1. tetragonal Ca3 In2 O6 (I4/mmm): HSE06 strong-absorption onset (α = 10 μm⁻¹) 5.132 eV, spectral reflectance at 589 nm 9.214 %, refractive index at 589 nm 1.872, extinction coefficient κ (λ = 589 nm) 0.000, refractive index at 193 nm 2.186, extinction coefficient κ (λ = 193 nm) 0.314
2. CsKCa2Sb2 (P4mm): r2SCAN strong-absorption onset (α = 10 μm⁻¹) 2.379 eV, spectral reflectance at 589 nm 27.29 %, refractive index at 589 nm 3.186, extinction coefficient κ (λ = 589 nm) 0.072, refractive index at 193 nm 1.029, extinction coefficient κ (λ = 193 nm) 1.280
3. MgTe (Fm-3m), +1% uniaxial strain along [001], other dimensions held: PBEsol strong-absorption onset (α = 10 μm⁻¹) 2.431 eV, spectral reflectance at 589 nm 33.79 %, refractive index at 589 nm 3.776, extinction coefficient κ (λ = 589 nm) 0.021, refractive index at 193 nm 1.135, extinction coefficient κ (λ = 193 nm) 2.688
4. monoclinic Hf2 K2 O5 (C2/m): HSE06 strong-absorption onset (α = 10 μm⁻¹) 6.818 eV, spectral reflectance at 589 nm 7.141 %, refractive index at 589 nm 1.729, extinction coefficient κ (λ = 589 nm) 0.000, refractive index at 193 nm 2.147, extinction coefficient κ (λ = 193 nm) 0.048
5. orthorhombic B1 Br1 H5 N1 (Cmc21): HSE06+D3 strong-absorption onset (α = 10 μm⁻¹) 7.168 eV, spectral reflectance at 589 nm 5.915 %, refractive index at 589 nm 1.643, extinction coefficient κ (λ = 589 nm) 0.000, refractive index at 193 nm 1.939, extinction coefficient κ (λ = 193 nm) 0.000
6. tetragonal F1 H5 Rb2 Sn1 (I4mm): SOGGA11-X strong-absorption onset (α = 10 μm⁻¹) 7.024 eV, spectral reflectance at 589 nm 5.371 %, refractive index at 589 nm 1.603, extinction coefficient κ (λ = 589 nm) 0.000, refractive index at 193 nm 1.903, extinction coefficient κ (λ = 193 nm) 0.067
7. tetragonal Cd1 Cu2 S4 Si1 (I-42m): DD-r²SCANH strong-absorption onset (α = 10 μm⁻¹) 3.590 eV, spectral reflectance at 589 nm 20.23 %, refractive index at 589 nm 2.635, extinction coefficient κ (λ = 589 nm) 0.000, refractive index at 193 nm 2.647, extinction coefficient κ (λ = 193 nm) 1.605
8. trigonal Mg2 O4 Si1 (P-3m1), uniaxial strain ε = -2.25% along [1-100]: HSE06 strong-absorption onset (α = 10 μm⁻¹) 7.797 eV, spectral reflectance at 589 nm 5.418 %, refractive index at 589 nm 1.607, extinction coefficient κ (λ = 589 nm) 0.000, refractive index at 193 nm 1.761, extinction coefficient κ (λ = 193 nm) 0.000; vs expt.: unstrained Mg2 O4 Si1 (olivine): refractive index 1.651 (at 589 nm, mean index)
9. monoclinic Ba1 La1 Nb1 O6 Sr1 (Cm): GW (G₀W₀@r²SCAN) strong-absorption onset (α = 10 μm⁻¹) 5.442 eV, spectral reflectance at 589 nm 12.10 %, refractive index at 589 nm 2.066, extinction coefficient κ (λ = 589 nm) 0.000, refractive index at 193 nm 2.298, extinction coefficient κ (λ = 193 nm) 1.385
10. monoclinic Cd1 N3 Nb1 Zn1 (Cm): r2SCAN strong-absorption onset (α = 10 μm⁻¹) 3.018 eV, spectral reflectance at 589 nm 24.09 %, refractive index at 589 nm 2.928, extinction coefficient κ (λ = 589 nm) 0.000, refractive index at 193 nm 2.137, extinction coefficient κ (λ = 193 nm) 1.811
11. rhombohedral La2 Mg1 O6 Zr1 (R-3), ε_biax = +1.5% in the (0001) plane, all other strains zero: M06-HF strong-absorption onset (α = 10 μm⁻¹) 13.30 eV, spectral reflectance at 589 nm 6.576 %, refractive index at 589 nm 1.690, extinction coefficient κ (λ = 589 nm) 0.000, refractive index at 193 nm 1.760, extinction coefficient κ (λ = 193 nm) 0.000
12. ScB3N4 (P-43m), P-42m order: PBEsol strong-absorption onset (α = 10 μm⁻¹) 3.558 eV, spectral reflectance at 589 nm 21.25 %, refractive index at 589 nm 2.711, extinction coefficient κ (λ = 589 nm) 0.000, refractive index at 193 nm 2.563
13. tetragonal Ga1 In1 Li2 S4 (I-42m): r2SCAN strong-absorption onset (α = 10 μm⁻¹) 3.741 eV, spectral reflectance at 589 nm 16.49 %, refractive index at 589 nm 2.367, extinction coefficient κ (λ = 589 nm) 0.000, refractive index at 193 nm 2.507, extinction coefficient κ (λ = 193 nm) 1.187
14. tetragonal Cs3 Mo1 O8 (I-42m): r2SCAN strong-absorption onset (α = 10 μm⁻¹) 4.463 eV, spectral reflectance at 589 nm 9.110 %, refractive index at 589 nm 1.865, extinction coefficient κ (λ = 589 nm) 0.000, refractive index at 193 nm 2.017, extinction coefficient κ (λ = 193 nm) 0.732
15. monoclinic Al2 As1 Ba4 Ge2 P1 (Pm): PBEsol strong-absorption onset (α = 10 μm⁻¹) 0.767 eV, extinction coefficient κ (λ = 193 nm) 1.849
16. orthorhombic Bi1 Cl4 Cu2 S2 Sb1 (Amm2): DD-r²SCANH strong-absorption onset (α = 10 μm⁻¹) 2.293 eV, spectral reflectance at 589 nm 26.98 %, refractive index at 589 nm 3.131, extinction coefficient κ (λ = 589 nm) 0.297, refractive index at 193 nm 2.404, extinction coefficient κ (λ = 193 nm) 2.093
17. Cd3GeO4 (P1), on the lattice of Hg3GeO4: PBEsol strong-absorption onset (α = 10 μm⁻¹) 2.068 eV, spectral reflectance at 589 nm 26.54 %, refractive index at 589 nm 3.016, extinction coefficient κ (λ = 589 nm) 0.542, refractive index at 193 nm 1.583, extinction coefficient κ (λ = 193 nm) 0.806
18. trigonal In2 Mg1 O6 Sn1 (P-3m1): HSE06+D3 strong-absorption onset (α = 10 μm⁻¹) 3.865 eV, spectral reflectance at 589 nm 11.24 %, refractive index at 589 nm 2.004, extinction coefficient κ (λ = 589 nm) 0.084, refractive index at 193 nm 1.931, extinction coefficient κ (λ = 193 nm) 0.463
19. monoclinic Au2 S3 Se1 Si1 Zn1 (Cm): GW (G₀W₀@HSE06) strong-absorption onset (α = 10 μm⁻¹) 3.129 eV, spectral reflectance at 589 nm 22.33 %, refractive index at 589 nm 2.792, extinction coefficient κ (λ = 589 nm) 0.000, refractive index at 193 nm 2.206, extinction coefficient κ (λ = 193 nm) 1.723
20. monoclinic O3 Pd1 Te1 (P21/m), +1% equibiaxial strain in (001): GW (G₀W₀@r²SCAN) strong-absorption onset (α = 10 μm⁻¹) 3.076 eV, spectral reflectance at 589 nm 17.84 %, refractive index at 589 nm 2.463, extinction coefficient κ (λ = 589 nm) 0.001, refractive index at 193 nm 2.184, extinction coefficient κ (λ = 193 nm) 1.138
21. Ti4Co3IrP4 (P-43m): evGW0@r²SCAN strong-absorption onset (α = 10 μm⁻¹) 2.553 eV, spectral reflectance at 589 nm 43.05 %, refractive index at 589 nm 4.817, extinction coefficient κ (λ = 589 nm) 0.010, refractive index at 193 nm 1.822, extinction coefficient κ (λ = 193 nm) 2.038
22. tetragonal Fr2 Li1 Na1 Se2 (P-4m2), +3% [100] uniaxial strain, lateral dimensions fixed: r2SCAN strong-absorption onset (α = 10 μm⁻¹) 3.474 eV, spectral reflectance at 589 nm 14.67 %, refractive index at 589 nm 2.242, extinction coefficient κ (λ = 589 nm) 0.000, refractive index at 193 nm 1.592, extinction coefficient κ (λ = 193 nm) 1.226
23. orthorhombic Ag1 Al2 Li1 Se8 Sn2 (Imm2), uniaxial strain ε = +0.5% along [001]: GW (G₀W₀@PBEsol) strong-absorption onset (α = 10 μm⁻¹) 2.689 eV, spectral reflectance at 589 nm 24.63 %, refractive index at 589 nm 2.925, extinction coefficient κ (λ = 589 nm) 0.346, refractive index at 193 nm 2.087, extinction coefficient κ (λ = 193 nm) 2.311
24. triclinic Al1 C4 Cs2 Ga1 O12 (P-1), uniaxial strain ε = -2% along [100]: HSE06 strong-absorption onset (α = 10 μm⁻¹) 7.154 eV, spectral reflectance at 589 nm 5.576 %, refractive index at 589 nm 1.618, extinction coefficient κ (λ = 589 nm) 0.000, refractive index at 193 nm 1.846, extinction coefficient κ (λ = 193 nm) 0.006